DFT results

With MACE-MPA-0 (machine-learned potential), we obtain for a (11-20) slab of Zr3N (zirconium nitride) [R-3c, rhombohedral] (14.0 Å film) a surface energy of 2.00 J m⁻².

Calculations on Br substituting for F (6-fold site) in Rb2PdF5 [P4/mmm] (1 in 20) with TM (remark: doubtful: it includes the strain energy of another functional's geometry) yield a substitution energy E_sub of 2.45 eV.